Computed values

VAl8 (I4/mmm), (3 0 1)-oriented surface, slab: large / RPBE (remark: relaxed again into space group Immm) / ΔE_H (RPBE): -0.21 eV / ΔE_Cl (RPBE): -1.13 eV / RPBE adsorption energy difference E_ads(H) − E_ads(Cl): 0.92 eV
SrCd4Ge2 (Cmmm) / RPBE (remark: relaxed again to a volume 8% larger than its try's) / ΔE_H (RPBE): 0.26 eV
Zr4In2N (I4_1/amd), (1 1 6)-oriented surface, slab: large / RPBE / ΔE_H (RPBE): -1.18 eV
ZrB (R-3m), (0001)-oriented surface / RPBE / ΔE_H (RPBE): -1.059 eV / ΔE_ads(CO) at the RPBE level: -2.37 eV / RPBE adsorption energy of H relative to that of CO: 1.31 eV
U2Ru12Si7 (P-6), (11-21)-oriented surface / RPBE / ΔE_H (RPBE): -0.75 eV / ΔE_ads(CO) at the RPBE level: -1.884 eV / RPBE adsorption energy of H relative to that of CO: 1.13 eV
Sc3TiN4 (Cmmm), (2 0 1)-oriented surface / RPBE / ΔE_H (RPBE): 0.31 eV / ΔE_N (RPBE): 1.34 eV / RPBE adsorption energy difference E_ads(H) − E_ads(N): -1.032 eV
Ni4SnGe3 (P21/m) / RPBE / ΔE_H (RPBE): 0.01 eV / ΔE_ads(OH) at the RPBE level: -0.23 eV / RPBE adsorption energy of H relative to that of OH: 0.24 eV
η-Hf3N2 (R-3m), (01-15)-oriented surface / RPBE / ΔE_H (RPBE): -1.219 eV
Nb3W5 (R3m), slab: large / RPBE / ΔE_H (RPBE): -0.68 eV / ΔE_ads(OH) at the RPBE level: -1.205 eV / RPBE adsorption energy of H relative to that of OH: 0.53 eV
TmPtIn (P-62m), (11-21) surface, slab: large / RPBE / ΔE_H (RPBE): -0.326 eV
Ba3CoN3 (P63/m), (10-12) surface, slab: large / RPBE (remark: relaxed again to an a axis 6% longer than its try's) / ΔE_H (RPBE): -0.59 eV
Tb3Ni6Ge2 (Im-3m), (1 1 0)-oriented surface / RPBE / ΔE_H (RPBE): -1.01 eV / ΔE_Cl (RPBE): -2.51 eV / RPBE adsorption energy difference E_ads(H) − E_ads(Cl): 1.51 eV
alpha-Y, (0001)-oriented surface / RPBE / ΔE_H (RPBE): -0.95 eV / ΔE_O (RPBE): -3.41 eV / RPBE adsorption energy difference E_ads(H) − E_ads(O): 2.46 eV
Ti2SiN (P63/mmc), (10-10) surface / RPBE / ΔE_H (RPBE): -0.11 eV
Ac2TlIn (Fm-3m), (1 1 0)-oriented surface / RPBE / ΔE_H (RPBE): -0.438 eV / ΔE_ads(CO) at the RPBE level: -1.03 eV / RPBE adsorption energy of H relative to that of CO: 0.60 eV
HfTaN2 (Pbcm) / RPBE / ΔE_H (RPBE): -0.775 eV